When As on the O site in α-gallium oxide (R-3c) (charge +5, As relaxed off the site, like an interstitial beside a vacancy) is calculated with HSE, the distance from As to Ga (the 4th nearest Ga among the neighbors of As and of its starting site) is 3.19 Å.